DFT results

With ωB97X-D3(BJ), we obtain for the gas-phase protolysis ScBr3 + H2O2 → Sc(OOH)Br2 + HBr a r(Sc–Br) of the reacting bond in the first reactant of 2.41 Å, a Mayer bond order in reactant 1 of the Sc–Br bond involved in the reaction of 1.12, a Hirshfeld atomic charge on scandium in reactant 1 of 0.59 e, a H–O bond length (reacting bond, second reactant) of 0.97 Å and a MBO(H–O) for the reacting bond in the second reactant of 0.98. Calculations on the reactant complex (RC) for the ligand-exchange reaction ScBr$_{3}$ + SiF$_{4}$ → ScBr$_{2}$F + SiBrF$_{3}$ in the gas phase (multiplicity = 1) with ωB97X-D3(BJ) yield a Sc-Br internuclear distance for the bond broken in going from reactants to products of 2.43 Å, a scandium-bromine bond order from Mayer analysis for the bond that the reaction breaks of 1.04, a Si-F internuclear distance for the bond broken in going from reactants to products of 1.62 Å, a silicon-fluorine bond order from Mayer analysis for the bond that the reaction breaks of 0.94, a Sc-F bond distance (bond that forms during the reaction) of 2.21 Å and a Sc–F Mayer BO (bond made in the reaction) of 0.18.